At the optB88-vdW//r²SCAN+rVV10 level, H2 adsorbed on amorphous SiO2 with 4.1 OH per nm², carrying the product of O-H* + RuCp2 → O-Ru(C5H5)* + CpH (supercell area of 1.45 nm²) (remark: not checked against measurements; one patch of a glass that a learned potential made; the precursor's own reaction is doubtful; the slab has a lower form) shows a molecular adsorption energy (negative if bound) of -0.32 eV.

According to rev-vdW-DF2//r²SCAN+rVV10, tricarbonyl(2,3-dimethylbutadiene)ruthenium adsorbed on clean (110) surface of tungsten (supercell area of 1.13 nm²) (remark: this method missed its lab check on desorption) has a molecular adsorption energy (negative if bound) of -5.03 eV.

At the optB88-vdW//r²SCAN+rVV10 level, BCl3 adsorbed on amorphous Si3N4 film surface with NH2 and NH site densities of 4.3 and 4.3 nm⁻², respectively (supercell area of 1.16 nm²) (remark: not checked against measurements; includes a surface proton's move; one patch of a glass that a learned potential made; the slab has a lower form) shows a molecular adsorption energy (negative if bound) of -1.83 eV.